compound  system  method  remark  result
amorphous In-Zn mixed oxide with a molar In-to-Zn ratio of 5:1  O atom (bonded to 3 In; 2.92 Å from the defect) at an O vacancy holding one H (charge +1; as H on metal; the missing O was bonded to 2 In and 2 Zn; nearest metals Zn at 1.9 Å, In at 2.2 Å, In at 2.3 Å, Zn at 2.7 Å and In at 3.8 Å)  r2SCAN meta-GGA  such values missed their lab check; a learned potential made the glass  electric quadrupole coupling constant C_Q of the O-17 nucleus 4.39 MHz; electric field gradient asymmetry parameter 0.74
P-4m2 phase of Si3Ge with bismuth substituted for 1.56% of its germanium atoms (1.9×10²⁰ dopants per cm³)  non-SOC calculation, ordered alloy host at its undoped r2SCAN lattice constants, periodic neutral impurity array  LAK on r2SCAN geometries  not checked against measurements  free-electron count per dopant 1